| compound | space group | case | functional | remark | result |
|---|---|---|---|---|---|
| AgIn₅S₄Se₄ | #111 | arsenic dopant on a selenium site, 1 out of 8 | r2SCAN+D3(BJ)-ATM | doubtful: the k-mesh, or the interpolation on it, may be too coarse | total spin moment ms of the cell 0.193 Bohr magnetons; max. atomic spin moment ms 0.087 Bohr magnetons |
| kesterite copper zinc tin selenide | #82 | tungsten dopant on a tin site, 1 out of 5 | PBEsol+SOC | doubtful: the moment doesn't fit the electron count, so bands are partly filled on this k-mesh | total spin moment ms of the cell 1.888 Bohr magnetons; max. atomic spin moment ms 1.165 Bohr magnetons; maximum on-site orbital magnetic moment (absolute value) 0.166 Bohr magnetons |
| Mg3N2 | Ia-3 | Mn substituting for Mg, 1 in 24 | DFT-LDA | - | total spin moment ms of the cell 5.001 Bohr magnetons; max. atomic spin moment ms 3.957 Bohr magnetons |
| BeV₂O₆ | #5 | neutral beryllium self-interstitial, 36 atoms/cell | r²SCAN | - | total spin moment ms of the cell 2 Bohr magnetons |
| ScBi2InO6 | R3 | Sn substituting for Bi (site 2 of 2), 1 in 8 | DFT-LDA | - | total spin moment ms of the cell 1 Bohr magnetons; max. atomic spin moment ms 0.508 Bohr magnetons |
| hafnium dioxide (HfO₂) | #137 | iron dopant on a hafnium site, x_Fe = 6.25% | r²SCAN | - | total spin moment ms of the cell 4 Bohr magnetons; max. atomic spin moment ms 3.226 Bohr magnetons |
| cubic hafnium vanadate | #205 | silver dopant on a vanadium site, 1 out of 8 | GGA-PBEsol | - | total spin moment ms of the cell 2 Bohr magnetons; max. atomic spin moment ms 0.648 Bohr magnetons |
| YInGeS₄ | #4 | bromine dopant on a sulfur site (site 1 of 4), 1 out of 16 | TASK | - | total spin moment ms of the cell 1 Bohr magnetons; max. atomic spin moment ms 0.214 Bohr magnetons |